DFT results

r2SCAN meta-GGA run on CeAgSn (space group #186) (remark: doubtful: it includes the strain energy of another functional's geometry) finished: formation energy per atom = -0.6 eV per atom
DFT (PBE) run on La₂NiIn₈ (space group #123) finished: formation energy per atom = -0.4 eV per atom
r2SCAN meta-GGA run on SiGe (space group P63/mmc) finished: formation energy per atom = 0.5 eV per atom
DFT (PBEsol) run on Li₂ScTaS₄ (space group #10) (remark: doubtful: it includes the strain energy of another functional's geometry) finished: formation energy per atom = -1.6 eV per atom